Compound & Space group & Case & Theory & Remark & Ionization potential (IP) [eV] \\
\hline
ordered AgTe1.5S0.5(010) surface & Cc, #9 & thickness t = 18.1 Å & BEEF-vdW & - & 4.53 \\
Fr2HgF2Cl2(001) surface & I4/mmm, #139 & thickness t = 8.0 Å & r²SCAN+D3(BJ)-ATM & - & 5.85 \\
TlGeI3(010) surface & Pnma, #62 & thickness t = 4.3 Å & HSE06 & - & 6.37 \\
In3N2P(100) surface & Imm2, #44 & thickness t = 7.4 Å & HSE06 & - & 5.60 \\
NaLi2AgI4(100) surface & I-42m, #121 & thickness t = 16.5 Å & HSE06 & - & 6.72 \\
MgBi2Te4 & - & free-standing 2D crystal & PBEsol+D3 & - & 5.25 \\
ordered Rb2S0.5Se0.5(101) surface & P4/mmm, #123 & thickness t = 18.0 Å & HISS & - & 3.68 \\
BeHg4Te5 & - & slab model of the (010) surface, approximately 9 Å thick, indexed in the ordered unit cell, with S on the outermost Te sites & WC & - & 5.39 \\
RbNbAsO5Cl & P4/nmm & (100) surface, 10.0 Å film & PBEsol & - & 7.25 \\
ordered BeSn0.5Si0.5P2(100) surface & I-4, #82 & thickness t = 5.2 Å & HISS & - & 5.35 \\
Pb3Sn2Se5 & - & slab model of the (010) surface, slab thickness ca. 9 Å, Miller indices {100} referred to the underlying cubic lattice & PBEsol & - & 4.28 \\
ordered AlAs0.6Sb0.4(010) surface & Imm2, #44 & thickness t = 10.4 Å & r2SCAN & - & 5.31 \\
Ga3PAs2(100) surface & C2, #5 & thickness t = 11.8 Å & MS0 & - & 5.21 \\
ordered Cd0.8Zn0.2S0.8Se0.2(11-20) surface & R3m, #160 & thickness t = 8.2 Å & r2SCAN & - & 6.21 \\
ordered Cd0.6Zn0.4S(100) surface & Imm2, #44 & thickness t = 5.9 Å & HSE12s & - & 6.62 \\
InAl2P2Sb(100) surface & I-4m2, #119 & thickness t = 8.2 Å & mBEEF & - & 5.36 \\
Pb4CdS3Se2(11-20) surface & R3m, #160 & thickness t = 6.2 Å & HISS & doubtful: the cell's symmetry or starting geometry may have kept it from a lower structure & 5.28 \\
Hg2Zn3SeTe4 & R3m & (11-20) surface, 8.7 Å film & N12 & - & 4.98 \\
PbSnS2(10-10) surface & P-3m1, #164 & thickness t = 8.3 Å & HSE06 & doubtful: the cells may differ in a second way, such as a distortion that only some of them made, so their differences needn't come from the stated change & 4.57 \\
AgBO2(001) surface & C2/c, #15 & thickness t = 9.5 Å & r2SCAN & - & 6.58 \\
KLi2AsBr6(11-20) surface & R-3, #148 & thickness t = 13.4 Å & r2SCAN & - & 6.95 \\
β-PbO2(110) surface & P4_2/mnm, #136 & thickness t = 10.6 Å & mTASK & - & 7.12 \\
CsCu2Cl2I(100) surface & P2_1/m, #11 & thickness t = 14.1 Å & HSE12s & - & 5.74 \\
TaN & I41md & (110) surface, 5.1 Å film & HISS+SOC & - & 3.24 \\